Calculated properties

- Au3HgI3 (C2/m, monoclinic): r²SCAN+rVV10 ΔEf 0.0 eV atom⁻¹
- Sn3InY2 (Cmmm, orthorhombic): optB86b-vdW ΔEf -0.6 eV atom⁻¹